DFT results

Compound; Case; Method; Remark; Minimum C–H bond length [Å]; Maximum bond distance r_max(C–H) [Å]; Bond length d(C-N) [Å]
α-cristobalite SiO2(101) surface with 4.9 single silanol groups per nm²; "C atom (in C6H19HfInN3O2; bonded to 3 H and N; 4.9 Å above the adsorbate-free surface's top heavy atom; one of 5 alike) of the adsorbed product of the step In-O-H* + Hf(NMe2)4 → In-O-Hf(NMe2)3* + HNMe2 (earlier: InMe3 binds at O-H and loses Me as CH4, then H2O replaces the grafted group's Me with OH, releasing CH4 (twice)), coverage 0.61 × 10¹⁴ cm⁻²"; r2SCAN+rVV10; the product may have lower forms; 1.09; 1.10; 1.45